Computed values

[PBE+D3(BJ)] ordered InTe0.25Se0.5S0.25 in P3m1: volume per atom = 29.9 Å^3/atom
[PBE] C1 N1 Nb2 in C2/m: volume per atom = 11.1 Å^3/atom